Mg1 S1 Se2 Zn2 (I-4m2, tetragonal) by LDA (remark: doubtful: it includes the strain energy of another functional's geometry) → heat of formation -0.9 eV atom⁻¹
Cs3 F6 Ga1 (R-3, rhombohedral) by r2SCAN → heat of formation -3.0 eV atom⁻¹
In2 La2 Ni1 Pt3 (P3m1, trigonal) by PBEsol → heat of formation -0.8 eV atom⁻¹
C5 Mo1 Ta2 Zr2 (Imm2, orthorhombic) by r2SCAN+rVV10 → heat of formation -0.7 eV atom⁻¹
Ca2Ag (I4/mmm) by HSE06 (remark: doubtful: it includes the strain energy of another functional's geometry) → heat of formation -0.2 eV atom⁻¹
Hf3NbN4 (C2/c) by r2SCAN → heat of formation -1.8 eV atom⁻¹
NaBaNb2O6 (P4/mmm) by PBEsol → heat of formation -2.8 eV atom⁻¹
Au1 Ir2 Zn3 (P4/mmm, tetragonal) by optPBE-vdW (remark: doubtful: it includes the strain energy of another functional's geometry) → heat of formation -0.2 eV atom⁻¹
Ba3 O9 W2 (R-3c, rhombohedral) by r2SCAN+rVV10 → heat of formation -3.0 eV atom⁻¹
WCoPt (Imm2) by r2SCAN+rVV10 (remark: doubtful: it includes the strain energy of another functional's geometry) → heat of formation -0.1 eV atom⁻¹
FePd2Pt2 (Cm) by r2SCAN+rVV10 → heat of formation -0.2 eV atom⁻¹
TiV3 (Cmcm) by r2SCAN → heat of formation 0.1 eV atom⁻¹
Ag1 Se2 Y1 (P-3m1, trigonal) by r2SCAN+D3(BJ)-ATM → heat of formation -1.4 eV atom⁻¹
Ca1 Se2 Zn1 (Cmmm, orthorhombic) by PET-OMAD-S (machine-learned potential) → heat of formation -1.1 eV atom⁻¹
Mn2ZrWO8 (Cmmm) by HSE06 (remark: not the ground state; doubtful: it includes the strain energy of another functional's geometry) → heat of formation -2.3 eV atom⁻¹
Mg5ZnGeO8 (Immm) by PBEsol → heat of formation -2.5 eV atom⁻¹
NbV3O8 (C2/m) by r2SCAN → heat of formation -2.6 eV atom⁻¹
Ag8 Pd1 (I4/mmm, tetragonal) by r2SCAN → heat of formation 0.0 eV atom⁻¹
Al2B3As3Sb2 (Imm2) by r2SCAN+D3(BJ) → heat of formation 0.1 eV atom⁻¹
MnNiSe3S (Cm) by rev-vdW-DF2 → heat of formation -0.4 eV atom⁻¹
Bi1 Si1 Te3 (P-31m, trigonal), two-dimensional (2D) nanosheet, 1 layer by rVV10 → heat of formation -0.1 eV atom⁻¹
Co2GaGe2 (P-3m1) by HSE06 (remark: doubtful: it includes the strain energy of another functional's geometry) → heat of formation 0.0 eV atom⁻¹
Mo2 Se5 Te1 V1 (Cm, monoclinic) by r2SCAN (remark: doubtful: it includes the strain energy of another functional's geometry) → heat of formation -0.7 eV atom⁻¹
As2 Ga6 P1 Sb3 (Cm, monoclinic) by MACE-MPA-0 (machine-learned potential) → heat of formation -0.2 eV atom⁻¹